r²SCAN run on AlZrHf (P63/mmc, No. 194) finished: elastic constant C33 = 202.6 GPa, elastic constant C44 = 68.02 GPa, energy of mixing from Zr2Al and Hf2Al in the P63/mmc structure = 7.967 meV/atom, Poisson's ratio (Hill average) = 0.264, longitudinal speed of sound in a polycrystal = 4.911 km/s, transverse speed of sound in a polycrystal = 2.780 km/s
r²SCAN run on K2RbCs3Sb2 (P3m1, No. 156), (11-20)-oriented surface, 12.3 Å film finished: ionization energy = 2.34 eV
HSE06 run on AlLuSi (Cmcm, No. 63), (100)-oriented surface, 7.9 Å film (remark: doubtful: it includes the strain energy of another functional's geometry) finished: surface energy = 1.41 J/m²
GGA-PBEsol run on Cu3K2Se4O12 (P-1, No. 2) finished: largest spin moment on one atom = 0.636 μB
GGA-PBEsol run on FrCdCl3 (P63/mmc), Te substituting for Cl, 1 in 18 finished: substitution energy = 3.00 eV
GGA-PBEsol run on AuFeLa3 (C2/m, No. 12), (010)-oriented surface, 5.7 Å film finished: surface energy = 0.84 J/m²
r²SCAN run on Al4PAsSb2 (Amm2, No. 38) finished: lattice constant a = 4.153 Å, lattice constant b = 8.301 Å, lattice constant c = 11.77 Å
r²SCAN run on Sn2ZrSe6 (R-3, No. 148), freestanding sheet, 3 layers finished: electron affinity = 5.78 eV
GGA-PBEsol run on InSrBa2 (I-4, No. 82) finished: density of states within about 0.4 eV of the Fermi level = 1.346 states/eV per atom, shear modulus (Hill average) = 3.70 GPa, Young's modulus (Hill average) = 10.29 GPa, elastic constant C11 = 17.11 GPa, elastic constant C12 = 15.31 GPa, elastic constant C13 = 13.43 GPa
HSE06 run on Mg2RuGa (P63/mmc), (10-10) surface, 7.5 Å film finished: calculated band gap = 0.00 eV
LDA run on NiSi, slab cut parallel to the (001) plane, about 11 Å thick, with Pt for the outermost Ni finished: work function = 4.83 eV
r2SCAN+SOC run on AlRu2Sc3 (P4/mmm, No. 123) finished: density of states within about 0.2 eV of the Fermi level = 0.466 states/eV per atom
r²SCAN run on V2TaSi6 (C222, No. 21), (001)-oriented surface, 6.4 Å film finished: surface energy = 2.29 J/m²
OFR2 run on ZrNb2N3 (P-6m2), O substituting for N (site 1 of 3), 1 in 24 finished: density of states within about 0.4 eV of the Fermi level = 0.306 states/eV per atom
HSE06 run on SnPb3S4 (R-3m, No. 166), (10-10)-oriented surface, 3.6 Å film finished: mean distance to the nearest neighbour = 2.608 Å, distance between the film's outermost nuclei = 3.723 Å, shortest distance between two atoms = 2.455 Å
r²SCAN run on Al4CuNi2Co (R-3m, No. 166), silver substituting for nickel, 1 in 8 finished: lattice constant a = 4.089 Å, lattice constant c = 20.12 Å, mean distance from the doped site to its 14 nearest neighbours = 2.727 Å, change in volume per atom = 2.254 %
PET-OMat-S (machine-learned potential) run on NiCo4Fe (P3m1, No. 156) finished: elastic constant C44 = 71.86 GPa, Poisson's ratio (Hill average) = 0.253, longitudinal speed of sound in a polycrystal = 5.292 km/s, transverse speed of sound in a polycrystal = 3.044 km/s, elastic Debye temperature = 455.6 K
MS-PBEl run on Ir2BaAs2 (I4/mmm, No. 139), (100)-oriented surface, 6.1 Å film finished: density of states within about 0.2 eV of the Fermi level = 0.501 states/eV per atom
HSE06 run on Sn3RhLa (I4mm, No. 107), neutral lanthanum vacancy, 25-atom cell finished: density of states within about 0.4 eV of the Fermi level = 0.308 states/eV per atom
HISS run on In2ZrI6 (R-3), sheet, 4 layers finished: calculated band gap = 2.19 eV
GGA-PBEsol run on Al3Fe4, slab cut parallel to the (001) plane, about 10 Å thick ({100} on the underlying cubic axes), with Si for the outermost Al finished: mean distance to the nearest neighbour = 2.412 Å, height between the outermost atoms = 7.731 Å, distance from a replaced site to the nearest atom of the rest of the film = 2.368 Å
HSE06 run on SnSi3C2Ge2 (Fmm2, No. 42), (110)-oriented surface, 4.9 Å film finished: electron affinity = 3.91 eV
MACE-MPA-0 (machine-learned potential) run on AlRe8Zr3 (P3m1, No. 156) finished: elastic constant C44 = 58.96 GPa, highest zone-centre vibration of the computed cell = 231.2 cm⁻¹, Poisson's ratio (Hill average) = 0.372, longitudinal speed of sound in a polycrystal = 4.986 km/s, transverse speed of sound in a polycrystal = 2.252 km/s, elastic Debye temperature = 293.4 K
LDA run on MoWSTe3 (Pm, No. 6), iodine substituting for tellurium (site 3 of 6), 1 in 12 finished: density of states within about 0.4 eV of the Fermi level = 0.358 states/eV per atom
HSE06 run on ZrMgSb, slab cut parallel to the (001) plane, about 7 Å thick (on the ordered crystal's own axes), with Zn for the outermost Mg finished: calculated band gap = 0.00 eV
r²SCAN run on Ca6HfSe8 (Fm-3m) finished: hole mass (harmonic mean over directions) = 0.528 m_e, shear modulus (Hill average) = 31.45 GPa, Young's modulus (Hill average) = 76.95 GPa, elastic constant C11 = 101.2 GPa, elastic constant C12 = 18.99 GPa, elastic constant C44 = 26.26 GPa
HSE03 run on Hf2CSe (R3m, No. 160), (11-20)-oriented surface, 6.8 Å film finished: work function = 3.78 eV
SevenNet-0 (machine-learned potential) run on Mg3Ir2RhSn3 (P-62m), neutral Ir vacancy, 27-atom cell, from the pure elements finished: formation energy = 1.00 eV
TM run on ZrNb2CN2 (P-3m1) finished: density of states within about 0.2 eV of the Fermi level = 0.401 states/eV per atom
GGA-PBEsol run on Ga2PAs (Pmc21, No. 26) finished: volume = 21.3 Å³ per atom
LDA run on Al3Mo2V2 (R-3m, No. 166), neutral molybdenum vacancy, 28-atom cell, from the pure elements (remark: doubtful: it includes the strain energy of another functional's geometry) finished: formation energy = 2.19 eV
GGA-PBEsol run on Pd2LaBaP2 (P-3m1, No. 164), (11-20)-oriented surface, 6.3 Å film finished: surface energy = 1.21 J/m²